Hf3TiCN3 [#99] by DFT (PBEsol) → lowest optical phonon frequency at Γ (imaginary shown as negative) 107.0 cm^-1, phonon-limited in-plane resistivity ρab at 300 K 25.61 μΩ·cm, c-axis ρe-ph at 300 K 35.61 μΩ·cm, electron-phonon coupling strength λ 0.815, mean free path of electrons at 300 K 3.725 nm
BaCa3S4 [#65] by r2SCAN meta-GGA (remark: without LO-TO splitting) → top zone-centre optical mode 278 cm^-1